DFT results

- (001) monoclinic AgMn$_{2}$Pd$_{6}$ surface [C2/m], 7.8 Å film: WC (remark: not the ground state) total magnetic moment per atom 1.06 μB per atom
- tetragonal zinc diarsenide (ZnAs$_{2}$) [P4$_{3}$2$_{1}$2], (100) surface, 8.0 Å film: r2SCAN+D3(BJ)-ATM calculated minimum direct band gap 0.595 eV [measured: bulk ZnAs2 (P21/c): band gap = 0.9 eV (298 K)]